Within DFT (PBEsol), Inᵢ (q = 0) in InGa₃Se₄Te₂ [Cm, No. 8] (relative to the pure elements, supercell of 30 atoms) is found to have a defect formation energy of 1.36 eV.

In₂Ga₃P₄As [Imm2, No. 44] was studied in DFT (PBEsol), where its energy of formation equals -0.30 eV per atom.

Within r2SCAN meta-GGA, a (100) slab of Ca₂CdAs₂ (calcium cadmium arsenide) [Cmc2₁, No. 36] (d_slab = 8.6 Å) is found to have an electron affinity of 3.25 eV.

Within HSEsol, CaMnC2O6 [R-3] is found to have a calculated widest gap near the Fermi level of 5.207 eV, a calculated gap between filled and empty levels of 5.207 eV and a largest spin moment on one atom of 4.608 μB.

Cu₄Hg₂Si₂S₄Te₃Se [P1, No. 1] was studied in HSE06 hybrid DFT, where its energy of mixing from Cu2HgSiS2Se2 and Cu2HgSiS2Te2 in the C2 structure equals 5.579 meV/atom.

Within r²SCAN+rVV10, intermetallic TaMnNi₅Rh [Pmmm, No. 47] (remark: doubtful: it includes the strain energy of another functional's geometry) is found to have an energy of formation of -0.30 eV per atom.

Within r²SCAN+SOC, Xeᵢ (q = 0) in Ti₃Ag₃S₈ (titanium silver sulfide) [R3̄m, No. 166] (28-atom host supercell) (remark: doubtful: the average over energy may be far from the value at the Fermi level itself, and can even change the other way) is found to have a density of states within about 0.4 eV of the Fermi level of 0.302 states/eV per atom.

A (010) slab of intermetallic Ti₂Pt₃ [Cmcm, No. 63] (d_slab = 7.1 Å) was studied in HSE06 hybrid DFT, where its density of states within about 0.2 eV of the Fermi level equals 0.399 states/eV per atom.

As_Ge in FrAlGe (francium aluminum germanide) [P4/nmm, No. 129] (on 1 of 8 sublattice sites) was studied in DFT (PBEsol), where its density of states within about 0.4 eV of the Fermi level equals 0.156 states/eV per atom.

Within r²SCAN+rVV10, Zn substituting for Ag in Ag4SSe [P4mm] (1 in 16) is found to have a calculated widest gap near the Fermi level of 0.458 eV and a calculated gap between filled and empty levels of 0.000 eV.

Within HSE06 hybrid DFT, a neutral Pt interstitial in MgPt2Ga [P63/mmc] (32-atom cell) is found to have a density of states within about 0.4 eV of the Fermi level of 0.286 states/eV per atom.

Within HISS, a (112̄0) slab of SrAgP (strontium silver phosphide) [P6₃/mmc, No. 194] (d_slab = 6.5 Å) is found to have a calculated band gap of 0.92 eV.

Within HSE06 hybrid DFT, a (010) slab of Zn₃SeTe₂ [Cc, No. 9] (d_slab = 12.6 Å) is found to have an electron affinity of 3.38 eV.

A (010) slab of intermetallic TaPd₆Cu₅ [Cmmm, No. 65] (d_slab = 17.6 Å) was studied in r2SCAN meta-GGA, where its mean distance to the nearest neighbour equals 2.606 Å, its distance between the film's outermost nuclei equals 15.80 Å and its shortest distance between two atoms equals 2.556 Å.

Within HSE06 hybrid DFT, Fe substituting for Zr in ZrSe3 [P21/m] (1 in 8) is found to have a calculated widest gap near the Fermi level of 0.491 eV, a calculated gap between filled and empty levels of 0.491 eV, a net spin moment of the cell of 4 μB and a largest spin moment on one atom of 3.667 μB. When undoped ZrSe3 (ZrSe3 type, P21/m) is measured, the optical gap is 1.25 eV.

Within r2SCAN meta-GGA, Cu_Zn (8-fold site) in intermetallic BaMg₆Zn₄ [P6̄m2, No. 187] (on 1 of 12 sublattice sites) is found to have a lattice constant a of 7.793 Å, a lattice constant c of 4.544 Å, a mean distance from the doped site to its 8 nearest neighbours of 2.745 Å and a change in volume per atom of -0.507 %.

Within DFT-LDA, Br_Se (site 2 of 5) in Ga₇AlTe₃Se₅ [P3m1, No. 156] (on 1 of 15 sublattice sites) (remark: doubtful: it includes the strain energy of another functional's geometry) is found to have a substitution energy of 0.98 eV.

The (11-20) surface of CsSnSbBr6 [P312] (3.7 Å film) was studied in N12-SX, where its calculated band gap equals 3.01 eV.

Si_Ti (q = 0) in TiSi₄C₅ [Imm2, No. 44] (50-atom host supercell) was studied in HSE06 hybrid DFT, where its calculated widest gap near the Fermi level equals 2.138 eV and its calculated gap between filled and empty levels equals 2.138 eV.

Y2SnS [I41/amd] was studied in HSE06 hybrid DFT, where its density of states within about 0.4 eV of the Fermi level equals 0.181 states/eV per atom, its shear modulus (Hill average) equals 42.11 GPa, its Young's modulus (Hill average) equals 104.9 GPa, its elastic constant C11 equals 162.2 GPa, its elastic constant C12 equals 20.47 GPa and its elastic constant C13 equals 20.06 GPa.

intermetallic LiCu₃ [Pm3̄m, No. 221] was studied in SevenNet-l3i5 (machine-learned potential), where its volume equals 11.9 Å³ per atom.

The (100) surface of La3Cu2Sn2 [Immm] (4.4 Å film) was studied in DFT-LDA (remark: doubtful: it includes the strain energy of another functional's geometry), where its surface energy equals 1.09 J/m².

Within r²SCAN+rVV10, intermetallic Ni₂AgIn₂ [P3̄m1, No. 164] (remark: doubtful: it includes the strain energy of another functional's geometry) is found to have an energy of formation of -0.03 eV per atom.

Bi_Ge in Mg₂GeO₄ [Fd3̄m, No. 227] (on 1 of 8 sublattice sites) was studied in r2SCAN meta-GGA, where its net spin moment of the cell equals 1 μB and its largest spin moment on one atom equals 0.181 μB.